With DFT-PBEsol, we obtain for TiTaCu4 (Immm) (remark: doubtful: it relaxed to a cell whose proportions differ from the given one's by over 8%) a volume per atom of 13.0 A^3/atom.
Calculations on Mg2ScTaO6 (No. 146) (ε_biax = +0.75% in the (0001) plane) with DFT-PBEsol yield an E_strained − E_unstrained of 1.324 meV/atom and an avg. in-plane stress (+ = tension) of 2.565 GPa.
With RS-DDH, we obtain for K2HfCl2I4 (No. 12) (-2.4% uniaxial deformation along [001]) a calculated minimum vertical band gap of 3.968 eV.
With DFT-PBEsol, we obtain for RuNiPt2 (No. 225) (at the lattice parameters of RuNiAl2) an average nearest-neighbor distance of 2.529 angstrom and an average of the 8 shortest interatomic distances from the Pt site of 2.529 angstrom.
With DFT (r2SCAN), we obtain for NiAs-type ScTe (ε_biax = +2% in the (11-20) plane) (remark: without LO-TO splitting) a highest phonon wavenumber at q = 0 (without LO–TO splitting) of 204 cm^-1.
Calculations on Mg2SiO4 (No. 164) (+2.4% uniaxial deformation along [11-20]) with vdW-DF2 yield an E_strained − E_unstrained of 2.088 meV/atom and a longitudinal stress in uniaxial tension (+) or compression (−) of 2.630 GPa.
Calculations on V2CuPd5 (No. 139) with DFT (r2SCAN) yield a D(E) averaged from about 0.4 eV below to about 0.4 eV above E_F of 0.844 states/eV per atom, a largest normal-mode wavenumber at the simulation cell's Brillouin-zone center of 276.1 cm^-1 and a mixing energy relative to VCu3 and VPd3 in the P4/mmm structure of -35.70 meV/atom.
Calculations on antiperovskite Sc3InN (Pm-3m) with MACE-MPA-0 (machine-learned potential) yield an E_form of -1.15 eV/atom.